| Formula | Symmetry | Method | Result |
|---|---|---|---|
| RaPdAs | P63/mmc | r²SCAN | electron-phonon resistivity at 300 K 35 uOhm cm |
| ScIr2P2 | P-3m1, trigonal | r²SCAN | atomic volume 16 Å^3/atom |
| PtSnS | Pmn2_1, orthorhombic | r2SCANh | atomic volume 20 Å^3/atom |
| CsNaZrI6 | P312 | r2SCAN+rVV10 | atomic volume 49 Å^3/atom |